Crystal	Case	Functional	Remark	Result
an O vacancy with added 2 H near the interface of amorphous Al2O3 on amorphous InGaZn4O7	0.1 Å into the amorphous Al2O3 from interface 1	TASK	one site in one model; the passivant doesn't stay bonded at the defect; the same calculation in HSE06 missed its lab check	E(+4/+2) − EV, with EV of amorphous InGaZn4O7 0.66 eV
missing O atom with S added, near the boundary of amorphous HfO2 on amorphous InGaZn4O7	0.6 angstroms inside the InGaZn4O7 (amorphous) from interface 1	hybrid DFT (HSE06)	one site in one model; a metastable level; the glass itself may hold the carrier; includes a wider rearrangement of the stack; this method missed its lab check	E(+3/+2) − EV, with EV of amorphous InGaZn4O7 0.98 eV